Computed values

RPBE on r2SCAN geometries predicts that dissolved K in NbSi2 in P6222 (rich limits set by the pure elements or spontaneous vacancies, ignoring other compounds) (remark: the same calculation in r2SCAN missed its lab check) has an equilibrium activation energy for diffusion by the Si vacancy mechanism, relative to its most stable site (Nb-rich limit) of 1.74 eV and an equilibrium activation energy for diffusion by the Si vacancy mechanism, relative to its most stable site (Si-rich limit) of 3.39 eV.